r2SCAN run on indium(III) phosphide, As_In, in the q = 0 charge state (remark: such values missed their lab check, which had only other elements; one k-point can split like atoms by about 0.3 eV) finished: P 2p BE(defective) − BE(pristine), initial state only, 3-atom mean for the lower-valued of 2 kinds of site at 2.5 Å from the defect centre = 0.17 eV, initial-state P 2p core-level binding energy shift relative to the pristine crystal for an atom 2.5 Å from the defect center (higher value of 2 inequivalent site types at that distance) = 0.28 eV, initial-state In 3d core-level binding energy shift relative to the pristine crystal for an atom 4.1 Å from the defect center = 0.04 eV, In 3d BE(defective) − BE(pristine), initial state only, 7-atom mean for the lower-valued of 2 kinds of site at 4.2 Å from the defect centre = 0.01 eV, initial-state In 3d core-level binding energy shift relative to the pristine crystal, averaged over 3 atoms at 4.2 Å from the defect center (higher value of 2 inequivalent site types at that distance) = 0.06 eV
PBEsol + transition-state theory with r²SCAN vibrations run on Al adatom on Li-terminated L12 Al3Li(100), as-cleaved surface cell kept, top atoms shifted to the lowest minimum found (remark: the same calculation in r2SCAN missed its lab check on pure metals' adatoms; its lowest form is Al on Li's site plus Li adatom; may not be converged with the cell's size; this form of the face wouldn't be stable in equilibrium) finished: common logarithm of the diffusion coefficient of the individual defect in cm²/s at 300 °C = -3.2, log10(δD_s / cm³ s⁻¹) at 100 °C, stoichiometric crystal = -14.6, log10(δD_s / cm³ s⁻¹) at 300 °C, stoichiometric crystal = -12.3, log10(δD_s / cm³ s⁻¹) at 400 °C, stoichiometric crystal = -11.7
r²SCAN molecular dynamics run on fluorinated monoclinic HfO2(001), with 7.6 bridging F per nm², recoil ejection of O from the surface, outward normal impulse on the oxygen atom, bound to the surface via 2 hafnium neighbors and recessed 0.21 Å from the highest atom, recoil energy 10.74 eV, one trajectory in a 1.06 nm² cell at 0 K finished: O rise (t = 4.87 fs) = 0.54 angstrom, O rise (t = 10.62 fs) = 1.07 angstrom, O rise (t = 16.82 fs) = 1.50 angstrom, O rise (t = 26.09 fs) = 2.03 angstrom, O rise (t = 37.24 fs) = 2.55 angstrom, O rise (t = 50.46 fs) = 3.06 angstrom
PBEsol run on S at the Cu(111)/B1-TaN(111) CSL interface (Ta termination), interfacial solute density of one atom per 0.72 nm², 13:9 surface cells in coincidence at 13.9°, TaN side strained by -2.3% and -2.3% (remark: the same calculation in r2SCAN missed its lab check; an idealized interface, with no sites tried inside the TaN; the partner has distorted; the conductor would break within itself first) finished: solute-induced change in the work of separation per solute atom in the Rice-Wang model, solute on the Cu side after fracture (negative = embrittling) = -0.85 eV
r2SCAN run on HZO in Pc, #7, Oᵢ-Oᵢ pair, polar o-phase, Hf/Zr on alternating (001) planes, q = +2, at sites O (2 Hf at 2.04–2.13 Å, 1 Zr at 2.17 Å) and O (2 Zr at 2.04–2.16 Å, 1 Hf at 2.13 Å) (remark: such values missed their lab check) finished: initial-state O 1s core-level binding energy shift relative to the pristine crystal for an atom 1.3 Å from the defect center = 2.60 eV, initial-state O 1s core-level binding energy shift relative to the pristine crystal for an atom 1.5 Å from the defect center = 2.95 eV, initial-state O 1s core-level binding energy shift relative to the pristine crystal for an atom 1.8 Å from the defect center = 2.61 eV, initial-state O 1s core-level binding energy shift relative to the pristine crystal for an atom 2.5 Å from the defect center = 0.43 eV, initial-state O 1s core-level binding-energy shift relative to the perfect crystal (single atom 2.7 Å from the defect center, lower value of the 2 inequivalent sites at that distance) = 0.21 eV, initial-state O 1s core-level binding energy shift relative to the pristine crystal for an atom 2.7 Å from the defect center (higher value of 2 inequivalent site types at that distance) = 3.21 eV
r²SCAN+rVV10 run on single hafnium adatom on suspended monolayer MoS₂ (1H polytype) without defects, at its energetically most favourable site (remark: a lower state that displaces an atom of the sheet isn't counted) finished: out-of-plane distance from the center plane of the sheet = 2.52 angstrom, Hf Bader charge = 1.58 e, atomic moment of hafnium by Hirshfeld analysis = 0.50 Bohr magnetons, total magnetic moment = 2 Bohr magnetons, minimum Hf–S distance = 2.29 angstrom, minimum Hf–Mo distance = 2.70 angstrom
r²SCAN+rVV10 run on Sn-doped polar orthorhombic Hf₀.₅Zr₀.₅O₂ (Pca2₁) with Sn on 6.25% of cation sites, single-domain (111) epitaxial film at 0% in-plane biaxial strain, single Hf₁₅Zr₁₅Sn₂O₆₄ SQS, 1 ∥ long axis, 3 ∥ polarization defined relative to the fluorite phase (remark: not checked against measurements) finished: piezoelectric constant e33 = -1.82 C/m2, piezoelectric constant e31 = -2.18 C/m2, piezoelectric constant e32 = -1.82 C/m2, piezoelectric constant e15 = -0.34 C/m2, piezoelectric constant e24 = 0.58 C/m2
harmonic transition-state theory on RPBE//rev-vdW-DF2 run on ring-opening step cyclo[CCHCHCCHCH]* -> CHCHCCHCHC* on the W(110) surface finished: log10 kf(200 °C) in s⁻¹ = 5.6, log10 kf(300 °C) in s⁻¹ = 6.9, log10 kf(400 °C) in s⁻¹ = 7.8, 300 °C reverse rate constant, log10(k/s⁻¹) = -6.2